Compound, Case, Functional, Remark, Segregation energy from a substitutional site in bulk Mo (negative if bound) [eV]
"Mo (bcc) grain boundary (Σ3, twist, (110) plane) with Mg solute", "substitutional at the most open Mo site, one solute per 0.84 nm²", r2SCAN, this method missed its lab check, 0.15